Al3Ir3TiHf2Mg3 (Imm2) | DFT (r2SCAN) (remark: doubtful) | mean electron mass: 1.48 m_e
CuLaO (P4/nmm) | HISS | volume: 20.4 Å³/atom
ZnCd4SeTe4 (R3m) | DFT (PBEsol) | energy of formation: -0.41 eV/atom
1T-TaSe2 (P-3m1), +1% uniaxial strain along [1-100] | rev-vdW-DF2 | density of states within about 0.2 eV of the Fermi level: 0.541 states/eV per atom | mean Fermi velocity: 5.038 10⁵ m/s | energy relative to the unstrained cell: 0.940 meV/atom | uniaxial stress, positive in tension: 1.272 GPa
MgZn2S2Se (I-4m2) | WC | hole mass (harmonic mean over directions): 0.418 m_e
Nb3Li2NaO6 (Cm) | MACE-MPA-0 (machine-learned potential) | volume: 10.6 Å³/atom
CaNaP (P4/nmm) | DFT (r2SCAN) (remark: doubtful) | hole mass (harmonic mean over directions): 0.465 m_e
Cd2GeSiN4 (I-4), using the Zn2GeSiN4 cell parameters | r2SCAN+D3(BJ)-ATM | static permittivity: 8.6
Al2PAs (R3m) | GFN1-xTB (tight binding) (remark: without LO-TO splitting) | top optical phonon: 393 cm-1
CdZn2STe2 (Imm2) | DFT (r2SCAN) | lattice constant a: 4.234 Å | lattice constant b: 4.293 Å | lattice constant c: 18.07 Å | density: 5.363 g/cm³ | mean distance to the nearest neighbour: 2.552 Å | mean distance from S to its 4 nearest neighbours: 2.499 Å
Ga3AlAs2Sb2 (Pmm2) | DFT (PBEsol) | lowest optical phonon at the zone centre (negative if imaginary): 46.54 cm⁻¹
Te2O3F2 (P-1), +2% equibiaxial strain in (001) | BEEF-vdW | theoretical band gap: 3.53 eV